Crystal; Symmetry; Case; Method; Remark; Effective mass of electrons [m0]
Hg2Zn2S3Se; Cm; -; SOGGA11; -; 0.14
monoclinic tin zirconium fluoride (Sn2ZrF8); C2/m, no. 12; -; r2SCAN-L; doubtful; 1.19
monoclinic ordered GaSe0.75S0.25; C2/m, no. 12; ultrathin sheet, thickness of 3 layers; r2SCAN+D3(BJ); -; 0.26
monoclinic Al4As2CdP2S; Pm, no. 6; -; PBEsol; -; 0.32